With r²SCAN+rVV10, we obtain for the reaction Ge2H5* → GeH2* + GeH3* (decomposition of an adsorbed fragment; the group's GeH3 moves to a surface Si atom that is bonded to its site, and its Ge atom bonds to a surface Si atom that is bonded to its site) at neighbouring atoms of two dimers in one row (Si-Ge2H5 and Si-H) on otherwise bare Si(001)-(2×1) (surface cell area 2.36 nm²) (remark: a state with two lone dangling bonds may have a lower, spin-polarized form) a newly formed Ge-Si bond length in the product (shorter of two) of 2.39 Å and a length of the longer of the two newly formed Ge–Si bonds in the product of 2.40 Å.